Computed values

| Formula | Space group | Method | Energy of formation [eV per atom] |
|---|---|---|---|
| zinc cadmium telluride (ZnCd₃Te₄) | R3m | SevenNet-0 (machine-learned potential) | -0.48 |